compound & theory & remark & result \\
\hline
amorphous Zr50La27Hf23 oxynitride with 10% N & r2SCAN with HSE06's shift & a learned potential made the glass & calculated band gap energy by the Tauc method 4.23 eV; refractive index at 633 nm 2.203 \\
a-Ge–Te–Se (33 at.% Ge, 20 at.% Te and 47 at.% Se) & r2SCAN with HSE06's shift & a learned potential made the glass; this method failed a lab check: Tauc gap, between like materials & calculated band gap energy by the Tauc method 1.15 eV \\